Calculated properties

1. Ti in Fd-3m, cubic: r2SCAN average DOS within approximately ±0.2 eV of the Fermi level 0.852 states/eV per atom, spin polarization around the Fermi energy -40.55 %, Voigt–Reuss–Hill shear modulus 37.18 GPa, VRH-averaged elastic modulus E 99.20 GPa, c11 150.5 GPa, c12 74.07 GPa [expt.: Ti (P63/mmc): Young's modulus 107 GPa (>99% pure); Ti (α (hcp), P63/mmc): shear modulus 44 GPa (293 K)]
2. N8Ti3Y5 in R-3m, rhombohedral, -1.6% [1-100] uniaxial strain: PET-OMat-S (machine-learned potential) volume per atom 12 Å^3/atom
3. Ta3TiRh4Cu16 in P-43m, at 8 GPa: BEEF-vdW average DOS within approximately ±0.4 eV of the Fermi level 0.452 states/eV per atom
4. AgBiCuF8 in Cm, monoclinic, -1.5% [100] uniaxial strain: r2SCAN largest single-site spin moment (m_max) 0.775 Bohr magnetons